Computed values

Calculations on NaYMgWO₆ (P2₁) with DFT-r2SCAN yield a bulk over shear modulus of 1.81, a longitudinal sound speed of 6.35 km/s, a transverse sound speed of 3.58 km/s, a mean sound speed of 3.98 km/s, a Debye temperature of 527 K and a minimum lattice thermal conductivity of 1.5 W/(m K).
Calculations on CaRh₂P₂ (P3₂21) with DFT-r2SCAN yield a bulk over shear modulus of 2.46, a longitudinal sound speed of 5.89 km/s, a transverse sound speed of 3.02 km/s, a mean sound speed of 3.38 km/s, a Debye temperature of 387 K and a minimum lattice thermal conductivity of 0.98 W/(m K).
With DFT-r2SCAN, we obtain for MgCu2-type NpNi₂ (remark: metallic, and in good metals electrons carry most of the heat) a bulk over shear modulus of 2.58, a longitudinal sound speed of 3.89 km/s, a transverse sound speed of 1.97 km/s, a mean sound speed of 2.20 km/s, a Debye temperature of 267 K and a minimum lattice thermal conductivity of 0.72 W/(m K).
Calculations on HgBeSe₂ (Pna2₁) with DFT-r2SCAN yield a bulk over shear modulus of 2.19, a longitudinal sound speed of 3.86 km/s, a transverse sound speed of 2.06 km/s, a mean sound speed of 2.30 km/s, a Debye temperature of 243 K and a minimum lattice thermal conductivity of 0.56 W/(m K).
Calculations on Hf₂NbPt (P4/mmm) with DFT-r2SCAN (remark: metallic, and in good metals electrons carry most of the heat) yield a bulk over shear modulus of 3.20, a longitudinal sound speed of 4.03 km/s, a transverse sound speed of 1.89 km/s, a mean sound speed of 2.13 km/s, a Debye temperature of 239 K and a minimum lattice thermal conductivity of 0.62 W/(m K).
With DFT-r2SCAN, we obtain for Rh₃Zn₈ (C2/m) (remark: metallic, and in good metals electrons carry most of the heat) a bulk over shear modulus of 3.40, a longitudinal sound speed of 4.75 km/s, a transverse sound speed of 2.18 km/s, a mean sound speed of 2.46 km/s, a Debye temperature of 307 K and a minimum lattice thermal conductivity of 0.89 W/(m K).
With DFT-r2SCAN, we obtain for Na3Rh(NO2)6 (R-3m) a bulk over shear modulus of 2.07, a longitudinal sound speed of 4.69 km/s, a transverse sound speed of 2.54 km/s, a mean sound speed of 2.84 km/s, a Debye temperature of 367 K and a minimum lattice thermal conductivity of 1.0 W/(m K).
Calculations on MgMnZrS₄ (Imma) with DFT-r2SCAN yield a bulk over shear modulus of 2.89, a longitudinal sound speed of 5.58 km/s, a transverse sound speed of 2.72 km/s, a mean sound speed of 3.05 km/s, a Debye temperature of 326 K and a minimum lattice thermal conductivity of 0.79 W/(m K).
With DFT-r2SCAN, we obtain for MoRh2Pd (Pmmn) (remark: metallic, and in good metals electrons carry most of the heat) a bulk over shear modulus of 2.58, a longitudinal sound speed of 5.89 km/s, a transverse sound speed of 2.98 km/s, a mean sound speed of 3.34 km/s, a Debye temperature of 410 K and a minimum lattice thermal conductivity of 1.1 W/(m K).
Calculations on C34H24N6O10Zn2 (P-1) with r²SCAN+rVV10 yield a bulk over shear modulus of 3.39, a longitudinal sound speed of 3.75 km/s, a transverse sound speed of 1.72 km/s, a mean sound speed of 1.94 km/s, a Debye temperature of 270 K and a minimum lattice thermal conductivity of 0.87 W/(m K).
Calculations on BaAuInSn2 (I4mm) with DFT-r2SCAN (remark: metallic, and in good metals electrons carry most of the heat) yield a bulk over shear modulus of 2.58, a longitudinal sound speed of 3.22 km/s, a transverse sound speed of 1.62 km/s, a mean sound speed of 1.82 km/s, a Debye temperature of 178 K and a minimum lattice thermal conductivity of 0.39 W/(m K).
With r²SCAN+rVV10, we obtain for LaAg₃(CN)₆·3H₂O (P6₃/mcm) a bulk over shear modulus of 2.55, a longitudinal sound speed of 4.20 km/s, a transverse sound speed of 2.13 km/s, a mean sound speed of 2.39 km/s, a Debye temperature of 297 K and a minimum lattice thermal conductivity of 0.82 W/(m K).
With r²SCAN+U+rVV10, we obtain for Cs₄Mn₃Cl₁₀ (I4/mmm) a bulk over shear modulus of 2.57, a longitudinal sound speed of 3.56 km/s, a transverse sound speed of 1.80 km/s, a mean sound speed of 2.02 km/s, a Debye temperature of 197 K and a minimum lattice thermal conductivity of 0.43 W/(m K).
With r²SCAN+rVV10, we obtain for orthorhombic SiS₂ a bulk over shear modulus of 2.12, a longitudinal sound speed of 3.64 km/s, a transverse sound speed of 1.96 km/s, a mean sound speed of 2.18 km/s, a Debye temperature of 224 K and a minimum lattice thermal conductivity of 0.50 W/(m K).
With DFT-r2SCAN, we obtain for KNd₂NbO₆ (C2/m) a bulk over shear modulus of 2.06, a longitudinal sound speed of 5.63 km/s, a transverse sound speed of 3.06 km/s, a mean sound speed of 3.41 km/s, a Debye temperature of 410 K and a minimum lattice thermal conductivity of 1.1 W/(m K).
Calculations on Mg₄Pt₅Sn₆ (R3m) with DFT-r2SCAN (remark: metallic, and in good metals electrons carry most of the heat) yield a bulk over shear modulus of 2.93, a longitudinal sound speed of 4.01 km/s, a transverse sound speed of 1.94 km/s, a mean sound speed of 2.18 km/s, a Debye temperature of 235 K and a minimum lattice thermal conductivity of 0.57 W/(m K).
With DFT-r2SCAN, we obtain for Sc4GeCAs (I4mm) (remark: metallic, and in good metals electrons carry most of the heat) a bulk over shear modulus of 1.55, a longitudinal sound speed of 6.52 km/s, a transverse sound speed of 3.84 km/s, a mean sound speed of 4.25 km/s, a Debye temperature of 476 K and a minimum lattice thermal conductivity of 1.1 W/(m K).
Calculations on SmCuP₂ (I4/mmm) with DFT-r2SCAN (remark: metallic, and in good metals electrons carry most of the heat) yield a bulk over shear modulus of 1.58, a longitudinal sound speed of 5.56 km/s, a transverse sound speed of 3.26 km/s, a mean sound speed of 3.61 km/s, a Debye temperature of 414 K and a minimum lattice thermal conductivity of 0.99 W/(m K).
Calculations on V6PtIn (Pm-3) with DFT-r2SCAN (remark: metallic, and in good metals electrons carry most of the heat) yield a bulk over shear modulus of 1.82, a longitudinal sound speed of 5.49 km/s, a transverse sound speed of 3.09 km/s, a mean sound speed of 3.44 km/s, a Debye temperature of 419 K and a minimum lattice thermal conductivity of 1.1 W/(m K).
With DFT-r2SCAN, we obtain for Sc3ZrC2Te2 (P3m1) (remark: metallic, and in good metals electrons carry most of the heat) a bulk over shear modulus of 1.53, a longitudinal sound speed of 6.10 km/s, a transverse sound speed of 3.60 km/s, a mean sound speed of 3.99 km/s, a Debye temperature of 451 K and a minimum lattice thermal conductivity of 1.1 W/(m K).
Calculations on K4Al3Si3O12 (P-43n) with DFT-r2SCAN (remark: metallic, and in good metals electrons carry most of the heat) yield a bulk over shear modulus of 1.56, a longitudinal sound speed of 6.88 km/s, a transverse sound speed of 4.04 km/s, a mean sound speed of 4.48 km/s, a Debye temperature of 508 K and a minimum lattice thermal conductivity of 1.2 W/(m K).
With DFT-r2SCAN, we obtain for orthorhombic BeSiN₂ a bulk over shear modulus of 1.25, a longitudinal sound speed of 12.2 km/s, a transverse sound speed of 7.61 km/s, a mean sound speed of 8.39 km/s, a Debye temperature of 1232 K and a minimum lattice thermal conductivity of 3.7 W/(m K).
Calculations on PbZrO₄ (I4₁/a) with DFT-r2SCAN yield a bulk over shear modulus of 4.10, a longitudinal sound speed of 5.26 km/s, a transverse sound speed of 2.26 km/s, a mean sound speed of 2.55 km/s, a Debye temperature of 330 K and a minimum lattice thermal conductivity of 1.0 W/(m K).
Calculations on La₂Pd₄Ga₃Sn (P4̄m2) with DFT-r2SCAN (remark: metallic, and in good metals electrons carry most of the heat) yield a bulk over shear modulus of 5.15, a longitudinal sound speed of 3.97 km/s, a transverse sound speed of 1.56 km/s, a mean sound speed of 1.77 km/s, a Debye temperature of 193 K and a minimum lattice thermal conductivity of 0.53 W/(m K).